Computed values

With rev-vdW-DF2, we obtain for SiH2I on Ru/Si-terminated CsCl-type RuSi(110) precovered with 12.3 O atoms per square nanometre (slab cell with a surface area of 0.97 nm²) (remark: the surface itself rearranges; the layer rearranges into a lower form than its reference; an adsorbed state may be short-lived; the layer has a lower arrangement that the search missed; the search may have missed a lower arrangement of the layer; may include a further rebuilding of the surface) a shortest bond from adsorbate Si to surface Ru of 2.50 Å, a longest Si-H bond length within the adsorbate of 1.50 Å and a Si-I bond length within the adsorbate of 2.51 Å.